DFT results

We ran CCSD(T)//ωB97X-D3(BJ) on the gas-phase dissociative electron attachment e⁻ + AlOBr → AlO + Br⁻ (remark: not checked against measurements) and found that its thermochemical reaction threshold ΔE(0 K) is 0.47 eV.
We ran CCSD(T)//ωB97X-D3(BJ) on the gas-phase electron-impact dissociative ionization TaH₂Cl₃ + e⁻ → Cl⁺ + TaH₂Cl₂ + 2e⁻ (remark: not checked against measurements) and found that its thermochemical reaction threshold ΔE(0 K) is 17.04 eV.
When the gas-phase electron-impact dissociative ionization SiCl₂Br + e⁻ → Br⁺ + SiCl₂ + 2e⁻ is calculated with B2GP-PLYP-D3(BJ)//ωB97X-D3(BJ) (remark: not checked against measurements), the thermochemical reaction threshold ΔE(0 K) is 13.84 eV.
We ran CCSD(T)//ωB97X-D3(BJ) on the gas-phase dissociative electron attachment e⁻ + ZrCpF → ZrCp + F⁻ (remark: not checked against measurements; a ground state's spin is unsure) and found that its thermochemical reaction threshold ΔE(0 K) is 3.66 eV.
When the gas-phase dissociative ionization e⁻ + GaMe2I → GaMeI + CH3⁺ + 2 e⁻ is calculated with B2GP-PLYP-D3(BJ)//ωB97X-D3(BJ) (remark: not checked against measurements), the thermochemical reaction threshold ΔE(0 K) is 12.85 eV.
We ran B2GP-PLYP-D3(BJ)//ωB97X-D3(BJ) on the SiH₂(OCH₂CF₃)⁺ (rearranged) + H + 2e⁻ channel in the electron ionization of gas-phase SiH₃(OCH₂CF₃) (remark: not checked against measurements) and found that its thermochemical reaction threshold ΔE(0 K) is 10.28 eV.
When the gas-phase dissociative electron attachment e⁻ + InMe2(tBu) → InMe2 + tBu⁻ is calculated with B2GP-PLYP-D3(BJ)//ωB97X-D3(BJ) (remark: not checked against measurements), the thermochemical reaction threshold ΔE(0 K) is 2.35 eV.
When the gas-phase dissociative electron attachment e⁻ + InH2F → InHF⁻ + H is calculated with r²SCAN-D4//ωB97X-D3(BJ) (remark: not checked against measurements), the thermochemical reaction threshold ΔE(0 K) is 0.92 eV.
When the gas-phase dissociative ionization e⁻ + AlH2(OSiH3) → AlH2 + SiH3O⁺ (rearranged) + 2 e⁻ is calculated with CCSD(T)//ωB97X-D3(BJ) (remark: not checked against measurements), the thermochemical reaction threshold ΔE(0 K) is 12.07 eV.
When the gas-phase dissociative ionization e⁻ + SiI(OMe)2 → Si(OMe)2⁺ + I + 2 e⁻ is calculated with r²SCAN-D4//ωB97X-D3(BJ) (remark: not checked against measurements), the thermochemical reaction threshold ΔE(0 K) is 9.90 eV.
When the gas-phase electron-impact dissociative ionization SnCl₄(OH₂) + e⁻ → Cl⁺ + SnCl₃(OH₂) + 2e⁻ is calculated with B2GP-PLYP-D3(BJ)//ωB97X-D3(BJ) (remark: not checked against measurements), the thermochemical reaction threshold ΔE(0 K) is 16.28 eV.
When dissociative electron ionisation of an isolated IrOBr₂ molecule into IrBr₂⁺, atomic oxygen and 2 outgoing electrons is calculated with B2GP-PLYP-D3(BJ)//ωB97X-D3(BJ) (remark: not checked against measurements; a ground state's spin is unsure), the thermochemical reaction threshold ΔE(0 K) is 14.18 eV.